Q: What does DD-PBE0 on HSE06 geometries give for interstitial vanadium neighboring a substitutional Au atom in diamond cubic Si [Fd-3m] (charge +1, spin 1/2, about C2v symmetry, nucleus: Si with 4 Si at 2.36 to 2.37 Å, 4.73 Å from the atom with the most spin, mean of 2 alike) (remark: the ground state is unsure; may be spin-contaminated; the isotropic part lacks core polarization)?
A: The A_iso(²⁹Si) is 19.2 MHz and the anisotropic ²⁹Si hyperfine constant b (A∥ = a + 2b) is 3.71 MHz.